{"formula": "CsKGe2Br6", "sg": "Pm", "xc": "r2SCAN+D3(BJ)", "remark": "doubtful: it includes the strain energy of another functional's geometry", "ΔEf [eV per atom]": -1.4}
{"formula": "NiPd6Zr6Si16", "sg": "Fm-3m, cubic", "xc": "DFT-PBE", "ΔEf [eV per atom]": -0.4}
{"formula": "PbSiGe2", "sg": "R3m, rhombohedral", "xc": "DFT-PBE", "ΔEf [eV per atom]": 0.2}
{"formula": "TiWO4", "sg": "Cmmm, orthorhombic", "xc": "DFT-PBE", "ΔEf [eV per atom]": -2.4}
{"formula": "PtRb2C2", "sg": "P-3m1, trigonal", "xc": "DFT-r2SCAN", "ΔEf [eV per atom]": -0.2}
{"formula": "ordered MnZr0.5Ti0.5O3", "sg": "R3, rhombohedral", "xc": "DFT (LDA)", "remark": "not the ground state; doubtful: it includes the strain energy of another functional's geometry", "ΔEf [eV per atom]": -2.7}
{"formula": "Sn6CuAu2Pd3", "sg": "P-3m1, trigonal", "xc": "RPBE", "remark": "doubtful: it includes the strain energy of another functional's geometry", "ΔEf [eV per atom]": -0.3}
{"formula": "Sc2GaAlS6", "sg": "R3", "xc": "DFT-PBEsol", "ΔEf [eV per atom]": -1.4}
{"formula": "NbTiO4", "sg": "Cmmm", "xc": "DFT-PBE", "remark": "doubtful: it includes the strain energy of another functional's geometry", "ΔEf [eV per atom]": -2.7}
{"formula": "ordered Hg0.5Mg0.5S", "sg": "P3m1, trigonal", "xc": "WC", "remark": "doubtful: it includes the strain energy of another functional's geometry", "ΔEf [eV per atom]": -0.8}
{"formula": "TiMg2SiO6", "sg": "R3, rhombohedral", "xc": "RPBE", "ΔEf [eV per atom]": -2.6}
{"formula": "Pb2Cu5O6", "sg": "P-31m, trigonal", "xc": "SevenNet-0 (machine-learned potential)", "ΔEf [eV per atom]": -0.6}
{"formula": "PbZnS2", "sg": "R-3m", "xc": "PW91", "ΔEf [eV per atom]": -0.5}
{"formula": "In2Ga3Sb3N8", "sg": "Pm", "xc": "PET-OMAD-S (machine-learned potential)", "ΔEf [eV per atom]": 0.1}
{"formula": "NbAs2", "sg": "I4/mmm, tetragonal", "xc": "DFT (LDA)", "ΔEf [eV per atom]": -0.5}
{"formula": "NiAs-type CrTe", "sg": "P63/mmc", "case": "spins ferromagnetic", "xc": "DFT-PBE", "remark": "doubtful", "ΔEf [eV per atom]": 0.0}